Calculated properties

SnF4(001) facet, reaction Sn* + 4 F* + C2H6(g) → Sn vacancy + SnF3(C2H5)(g) + HF(g) at a top Sn atom (originally bonded to 6 F), surface area of 1.65 nm² per cell by r2SCAN+rVV10 (remark: this method missed its lab check on which materials etch) -> energy change of the overall reaction per etched atom 4.87 eV
zinc-blende GeSi [F-43m], S on Ge's site, ordered model, neutral, 1e20 defects/cm³ by PBEsol (partly with r2SCAN force constants) + T-matrix and Boltzmann transport (remark: the same calculation in r2SCAN missed its lab check; rough, as its electronic state depends on the k-points; the real, disordered material conducts heat much less well; the force constants are rough) -> loss of lattice thermal conductivity (LTC) at 300 K 75 %, added lattice thermal resistivity Δ(1/κL) at 300 K 28 m K/kW
third transition state in the aqueous cleavage of the Si-H bond of Si(SiH3)F2-H (a cluster model of silicon) by acid hydrolysis with H3O⁺, 3 further explicit waters, etchant at 1 mol/L, associative path; at this point: Si-H breaks and H transfer by B3LYP-D4/C-PCM -> Si–H distance to the leaving group 1.695 Å, imaginary frequency (absolute value) 868 1/cm
amorphous InGaO_x (In/Ga = 3/1), O atom (bonded to 4 In; 3.13 Å from the defect) at an O vacancy (charge +2; the missing O was bonded to 3 In and 1 Ga; nearest metals In at 2.1 Å, Ga at 2.4 Å, In at 2.5 Å, In at 2.7 Å and Ga at 3.3 Å) by r²SCAN (remark: such values missed their lab check; a learned potential made the glass) -> ¹⁷O NMR quadrupolar coupling parameter C_Q -2.97 MHz, ηQ 0.47
hydroxylated wurtzite ZnO(10-10), with 3.0 terminal OH, 3.0 bridging OH and 3.0 H2O per nm², etch step *Zn + *OH + HBr(g) → *Zn-Br + H2O(g) (HBr turning OH into H2O), simulation cell of 1.34 nm² by r2SCAN+rVV10 (remark: not checked against measurements) -> ΔE (separated reactants → separated products) -1.04 eV, reaction energy from separated reactants to adsorbed products -1.60 eV, desorption energy of the gas-phase product 0.56 eV
gas-phase reaction of Ru(CH2CHCH2)2 with Si2H6 giving the oxidative-addition product Ru(CH2CHCH2)2(SiH3)2 by transition-state theory with Eckart tunneling on PBE0-D3(BJ)//ωB97X-D3(BJ) (remark: the same calculation in ωB97M-V missed its lab check on rates; in ωB97M-V at 300 °C it's limited by collisions, so only an upper bound; overstated, as the saddle lies below the reactants; may be far slower at low pressure) -> log10 of the high-pressure-limit rate constant (cm³ molecule⁻¹ s⁻¹) at 100 °C -9.5, log10 of the high-pressure-limit rate constant (cm³ molecule⁻¹ s⁻¹) at 200 °C -9.4, log10 of the high-pressure-limit rate constant (cm³ molecule⁻¹ s⁻¹) at 300 °C -9.4, log10 of the high-pressure-limit rate constant (cm³ molecule⁻¹ s⁻¹) at 400 °C -9.4
HI on CO/Rh(111) at a precoverage of 9.9 CO/nm², in-plane cell area 1.01 nm² by optB88-vdW//rev-vdW-DF2 (remark: the same calculation in rev-vdW-DF2 missed its lab check on clean surfaces; the layer rearranges into a higher form than its reference, and a lower one may exist) -> adsorption energy E_ads (negative = bound) -0.44 eV
As vacancy with added H near the Al2O3/Ga-terminated GaAs(001) interface, 1.7 Å into GaAs from interface 1 (cation-terminated top (001) face of GaAs, in contact with Al2O3) by HSE (remark: one site in one model; this method missed its lab check) -> isotropic Ga-69 hyperfine coupling constant of the atom with the largest spin density, charge state -1 2262.0 MHz
hydrogenated amorphous Si network (H12Si108) in which 10% of the atoms are H, reaction Si-Si + HCl → Si-Cl + H-Si of one molecule with one Si-Si bond, Si bonded to 4 Si is attacked and Si bonded to 4 Si leaves, its back bonds at 62°, 111° and 138° to the one 2.29 Å bond chosen for a low TS by r2SCAN on r2SCAN+rVV10 geometries (remark: barely checked against measurements; a learned potential made the glass; probably about 0.2 eV too low, to judge by coupled cluster on molecules; the attacked bond doesn't fully break) -> reaction barrier measured from the molecule's most stable state beside the bond 0.12 eV
Si–O bond cleavage in the low-k organosilicate cluster model Si(CH3)(OH)2–OSi(OH)3 by HF with H3PO4 in aqueous solution, associative reaction path, 1 M etchant as a preformed complex, 3 added explicit waters by ωB97M-V/C-PCM//B3LYP-D4 (remark: this method missed its lab check; in ωB97M-V/SMD it lies below a neighboring minimum, so is no barrier from that side) -> G(TS2) − G(separated reactants) for Si–O bond breaking with H transfer at 25 °C 53.4 kJ mol⁻¹
bare molybdenum (110) substrate, band of the Si-H stretch of SiH bonded to four Mo (one mode per cell) at the reacting site after the step SiH3* → SiH2* + H* (earlier: SiH4 dissociates at its bond to H), in-plane cell area of 1.1 nm² by r2SCAN+rVV10 (remark: the product may have lower forms) -> bond length averaged over the stretching bonds 1.487 Å, Cartesian spring constant between the bonded atoms along the internuclear axis 16.6 eV/Å²
amorphous In-Zn oxide (In:Zn = 1:5), Zn atom (bonded to 3 O; to 4 O without the defect; 3.09 Å from the defect) at interstitial H (charge -1; as H on metal; nearest metals Zn at 1.6 Å, Zn at 1.9 Å, Zn at 2.1 Å, Zn at 3.0 Å and Zn at 3.1 Å) by r²SCAN (remark: such values missed their lab check; a learned potential made the glass; usually not the lowest form at this charge) -> ⁶⁷Zn NMR quadrupolar coupling parameter C_Q 54.2 MHz, ηQ 0.25
amorphous 3:1:1 indium-gallium-zinc oxide, Ga atom (with a share of the trapped electrons; neighbours O at 1.89, 1.91 and 1.93 Å; nearest metal Zn at 2.43 Å; 4.11 Å from the defect) at interstitial H (charge -1; as a hydroxyl; nearest metals In at 2.6 Å, Zn at 2.8 Å, In at 2.8 Å, In at 2.9 Å and In at 3.0 Å) by r2SCAN ΔSCF (remark: not checked against measurements; a learned potential made the glass; it may ionize in a larger cell; metals trap two of the electrons, and in HSE06 such forms are almost never as stable as charge +1; includes a lasting rearrangement of the glass; without the cell's charged background, about 0.2 eV higher per unit of positive charge) -> Ga 2p BE shift vs. mean Ga BE of the defect-free film -0.69 eV
the reaction Ta(HF)(NH)* → Ta(NH)* + HF* on N-terminated ε-TaN(10-11) by harmonic transition-state theory on optB88-vdW//rev-vdW-DF2 (remark: the same calculation in rev-vdW-DF2 missed its lab check on barriers; freeing the products takes more than this barrier; a reactant or product has no intact minimum; further bonds break past the saddle) -> base-10 logarithm of the forward reaction rate constant in s⁻¹ at 200 °C 11.5, base-10 logarithm of the forward reaction rate constant in s⁻¹ at 300 °C 11.7, base-10 logarithm of the forward reaction rate constant in s⁻¹ at 400 °C 11.9
2H-MoTe2 [P63/mmc], Pd on Mo's site by r2SCAN+rVV10 with HSE06 band edges -> zero-phonon line for electron capture in charge state +1 0.68 eV, reorganization energy for electron capture by the q = +1 defect 0.15 eV, mean phonon energy of the q → q − 1 electron-capture transition with q = +1 14 meV, lower limit on the Huang–Rhys factor for electron capture by a center of charge +1 10.1, classical CC-diagram barrier to nonradiative electron trapping by a defect of charge +1 0.48 eV, emission FWHM at 300 K for electron capture in charge state +1 0.21 eV
aluminium nitride, substitutional Mn on the Al site (Mn_{Al}), charge +2, spin 1, about C3v symmetry, nucleus: Al with 4 N at 1.87 to 1.97 Å, 3.12 Å from the atom with the most spin, mean of 3 alike by PBEsol on HSE06 geometries -> ²⁷Al quadrupolar coupling constant 8.01 MHz, net unpaired spin inside the atomic Voronoi polyhedron 0.008 electrons
As2Se3 in non-crystalline form, reaction As-Se + H2 → As-H + H-Se of one molecule with one As-Se bond, one site chosen for a low-lying TS, d(As–Se) = 2.67 Å, ∠As–Se–As = 108°, 3 Se on the attacked As, 2 As on the leaving Se by r2SCAN+rVV10 (remark: a learned potential made the glass) -> ΔE_ZPE (free gas + empty glass → pre-reactive complex) 0.11 eV, zero-point energy (ZPE) contribution to the transition state energy, referenced to the isolated molecule and the empty glass 0.08 eV, change in zero-point energy on reaction (from the free molecule and the empty glass) 0.14 eV
α-cristobalite SiO2(101) with a single-silanol density of 4.9 nm⁻², band of the Si-O stretch of OH bonded to Si (mixed with the bend of OH bonded to Si; motion of the slab's own bonds; the lower in wavenumber of 2 such; 2 modes per cell) at the reacting site before the step B-O-H* + HfCl4 → B-O-HfCl3* + HCl (earlier: BCl3 binds at O-H and loses Cl as HCl, then H2O replaces the grafted group's Cl with OH, releasing HCl (twice)), in-plane cell area of 1.6 nm² by rev-vdW-DF2 -> bond length averaged over the stretching bonds 1.640 Å
bare bixbyite In2O3(111), C atom (bonded to 2 O and C, and to O of the surface) of intact adsorbed acetic acid, coverage 0.56 per nm² by PBEsol ΔSCF on r2SCAN+rVV10 geometries (remark: not checked against measurements; at best metastable, as a reacted form is lower) -> C 1s BE shift (reference: C attached to C and 2 O in AcOH vapor) -1.93 eV
Si3H8 adsorbed on Si-terminated IrSi(011) (axes b < a < c) precovered with 7.6 Cl per nm², 1.57 nm² cell by optB88-vdW//rev-vdW-DF2 (remark: the same calculation in rev-vdW-DF2 missed its lab check on clean surfaces) -> adsorption energy E_ads (negative = bound) -0.52 eV
the aqueous oxidation of the Ge-H bond of Ge(GeH3)3-H (a cluster model of germanium) by H2O2 with NH3, 3 further explicit waters, etchant at 1 mol/L, its parts already together, one-step oxidation by ωB97M-V/SMD//B3LYP-D4 (remark: this method missed its lab check; probably too high, as this functional overestimates saddles with a long O-O bond) -> electronic energy of the transition state relative to the separated reactants (Ge-O forms, H-O forms, Ge-H breaks, O-O breaks and H transfer) 90.3 kJ/mol
the reaction SiH3CH3* → CH3* + SiH3* on Si-terminated CoSi2(111) precovered with 6.3 CH2CHCH2 per nm², 1.12 nm² cell by rev-vdW-DF2 (remark: this method missed its lab check on clean surfaces' barriers; the surface itself rearranges; the layer rearranges into a higher form than its reference, and a lower one may exist; the barrier may be too high, as the path starts above the reactants' lowest state; a structure isn't fully relaxed; the search may have missed a lower arrangement of the layer; the barrier may be too low, as DFT didn't follow the whole path) -> transition-state energy relative to the separately adsorbed products 2.34 eV
gas-phase dissociative electron attachment e⁻ + TeMe(OSiMe3) → Te(OSiMe3)⁻ + CH3 by PBE0-D3(BJ)//ωB97X-D3(BJ) (remark: not checked against measurements) -> thermodynamic threshold (T = 0 K) 0.29 eV
OH + H on Si(100)-(2×1), one each per dimer, OH same-side along the row, recoil ejection of H from the surface, outward normal impulse on the hydrogen atom, bound to 1 surface silicon atom and recessed 0.64 Å from the highest atom, recoil energy 3.692 eV, one trajectory in a 1.18 nm² cell at 0 K by r2SCAN molecular dynamics -> F_restoring on H at t = 2.14 fs 2.85 eV/Å, F_restoring on H at t = 4.92 fs 2.33 eV/Å, F_restoring on H at t = 9.04 fs 0.80 eV/Å, F_restoring on H at t = 14.85 fs 0.34 eV/Å